MgO [Fm-3m], Tc substitutional on Mg (Tc_Mg), spin-3/2 center with net charge +2 and approximately cubic (O_h) symmetry; PBEsol on HSE06 geometries; net spin on all the Mg atoms: 0.05 electrons; net spin on all the O atoms: 0.75 electrons; net spin on all the Tc atoms: 2.20 electrons